Computed values

| compound | symmetry | case | functional | result |
|---|---|---|---|---|
| (11$\bar{2}$0) In$_2$Zn$_2$O$_5$ surface | R3m | film thickness 6.9 Å | PBEsol | electron affinity (EA) 4.90 eV |
| (110) PdCoTiZr surface | P4mm | film thickness 8.3 Å | HISS | E$_{vac}$ − E$_F$ 3.81 eV |